Computed values

Crystal	Space group	System	Theory	Remark	Result
TiI4 adsorbate on the clean (110) surface of molybdenum	-	associative (non-dissociative) adsorption at 0.89 nm⁻²	rev-vdW-DF2	partly dissociated, with a bond stretched by over 18%; at best metastable, as a reacted form is lower in r2SCAN+rVV10	shortest bond from adsorbate Ti to surface Mo 2.53 Å
gaseous NiOI	-	name: iodooxonickel	PBE0-D3(BJ)//ωB97X-D3(BJ)	not checked against measurements; probably a little low, as the bonds to iodine come out too short	vertical electron affinity 3.26 eV; anion VDE 3.32 eV
reaction cyclo[C(CH2CH3)(Si)CHCHCHCH]* → (EtCp)* + Si* on Ni/Si-terminated NiSi(010) (axes b < a < c)	-	-	optB88-vdW//rev-vdW-DF2	the same calculation in rev-vdW-DF2 missed its lab check	energy barrier for the surface reaction from the adsorbed initial state 0.51 eV
gaseous GaH(OEt)	-	name: ethoxohydridogallium	CCSD(T)//ωB97X-D3(BJ)	not checked against measurements	first vertical ionization energy 7.93 eV; adiabatic ionization energy (AIE) 6.89 eV; vertical electron affinity 1.09 eV; electron affinity E(optimized neutral) − E(optimized anion) 1.58 eV; anion VDE 2.00 eV
tetragonal HfVSi	P4/nmm	at the r2SCAN equilibrium geometry	LAK	-	⟨vF⟩ 5.19 ×10⁵ m/s
pair of neutral Mg and Fe atoms in vacuum	-	screened-to-unscreened ratio of the internuclear potential, for the lowest state found	scalar-relativistic r2SCAN	not checked against measurements	Coulomb screening function at an internuclear distance of 0.45 Å 0.0857; Coulomb screening function at an internuclear distance of 0.5 Å 0.0697; Coulomb screening function at an internuclear distance of 0.6 Å 0.0482; Coulomb screening function at an internuclear distance of 0.7 Å 0.0350; Coulomb screening function at an internuclear distance of 0.8 Å 0.0255; Coulomb screening function at an internuclear distance of 0.9 Å 0.0180
gas-phase dissociative electron attachment e⁻ + Cu(OtBu) → Cu⁻ + OtBu	-	-	ωB97M-V//ωB97X-D3(BJ)	not checked against measurements	thermochemical threshold Eth(0 K) 1.56 eV
pair of neutral Be and Cl atoms in vacuum	-	lowest electronic state found, relative to the separated-atom limit	scalar-relativistic LDA	not checked against measurements	interatomic potential at 0.07 Å 8839.1 eV; interatomic potential at 0.1 Å 5256.5 eV; interatomic potential at 0.125 Å 3703.8 eV; interatomic potential at 0.15 Å 2747.5 eV; interatomic potential at 0.2 Å 1680.1 eV; interatomic potential at 0.25 Å 1113.8 eV
gas-phase ion-pair formation e⁻ + GaCl3(OMe2) → GaCl2(OMe2)⁺ + Cl⁻ + e⁻	-	-	PBE0-D3(BJ)//ωB97X-D3(BJ)	not checked against measurements	thermochemical threshold Eth(0 K) 7.44 eV
gas-phase dissociation AlH2(NEt2) → AlH(NEt2) + H	-	-	ωB97M-V//ωB97X-D3(BJ)	not checked against measurements	BDE(0 K) 3.73 eV
O_i in an W(110)/a-Al2O3/W(110) stack	-	d = 2.2 Å from the electrode's outermost plane, interface 1, 8.8×10¹³ cm^-2	PBEsol	one site in one model; includes a wider rearrangement of the stack; not checked against measurements	formation energy with the electron reservoir at the electrode Fermi level and O2 molecules as the atomic reservoir -4.58 eV
β-Ga2O3	C2/m	P on Ga's site, tetrahedral Ga site, charge +2, no free-carrier scattering, 1e20 defects/cm³	r2SCAN + T-matrix and Boltzmann transport	this method missed its lab check on dopants that give free carriers	mean phonon-defect scattering rate τ⁻¹ at 1.5 THz from the mass perturbation VM alone 0.12 ns⁻¹; mean phonon-defect scattering rate τ⁻¹ at 2 THz from the mass perturbation VM alone 0.43 ns⁻¹; mean phonon-defect scattering rate τ⁻¹ at 3 THz from the mass perturbation VM alone 2.1 ns⁻¹; mean phonon-defect scattering rate τ⁻¹ at 4 THz from the mass perturbation VM alone 11 ns⁻¹; mean phonon-defect scattering rate τ⁻¹ at 6 THz from the mass perturbation VM alone 28 ns⁻¹